{"compound": "SiHCl2 on I-covered, Si-terminated TiSi2(111) (C54 phase, I coverage 5.9 nm⁻²)", "system": "1.36 nm² surface supercell", "method": "RPBE//rev-vdW-DF2", "remark": "the same calculation in rev-vdW-DF2 missed its lab check on clean surfaces; the surface itself rearranges; an adsorbed state may be short-lived; the layer has a lower arrangement that the search missed", "formation energy referenced to gas-phase HCl, SiH4 and H2 [eV]": -0.21, "ΔΔE_ads vs. clean surface (positive = weaker binding) [eV]": 1.17}